With r2SCAN meta-GGA, we obtain for the (010) surface of LaMg₂Ni [Cmcm] (terminated by La over 2 Mg) an E_vac − E_F of 2.65 eV.

With r2SCAN+rVV10, we obtain for the (100) surface of BaMgBiF [P4/nmm] (terminated by BaMgBiF over BaMgBiF) a specific surface energy of 0.74 J m⁻².

With r2SCAN with HSE06 band edges, we obtain for a Cu-on-Ca antisite (Cu_{Ca}) in CaCu₂S₂ [P3̄m1] (at the chemical potential limit most favorable to the defect) a defect formation energy at the valence band maximum (q = 0) of 1.12 eV, a defect formation energy at the valence band maximum (q = -1) of 1.18 eV, a defect formation energy at the valence band maximum (q = -2) of 4.49 eV and a defect formation energy at the valence band maximum (q = -3) of 6.83 eV.

With HSE06 hybrid DFT, we obtain for the (001) surface of ZnMnSiO₄ [Cmcm] (terminated by half a plane of Mn over O, from the bulk band edges) a valence band maximum below the vacuum level of 6.19 eV.